Q: What does hybrid DFT (HSE06) give for an O vacancy plus 2 extra H atoms near the interface between (001)-oriented bixbyite In2O3 and an amorphous Al2O3 overlayer (at a depth of 0.1 Å in amorphous Al2O3 from interface 1) (remark: one site in one model; shallow levels aren't counted; the passivant doesn't stay bonded at the defect; the defect moves or rebonds away from this site; includes a wider rearrangement of the stack)?
A: The energetically favored defect charge across the full bandgap of bixbyite In2O3 is 4 e.